Computed values

Q: What does RPBE//rev-vdW-DF2 give for an adlayer of EtCp on Rh(100) (1.82 nm² cell) (remark: not checked against measurements)?
A: The mean formation energy per adsorbate at 0.6 per nm², against CH4(g) and H2(g) is 6.68 eV, the mean formation energy per adsorbate at 1.1 per nm², against CH4(g) and H2(g) is 6.86 eV, the mean formation energy per adsorbate at 1.7 per nm², against CH4(g) and H2(g) is 6.95 eV, the mean formation energy per adsorbate at 2.2 per nm², against CH4(g) and H2(g) is 7.01 eV and the mean formation energy per adsorbate at 2.8 per nm², against CH4(g) and H2(g) is 7.14 eV.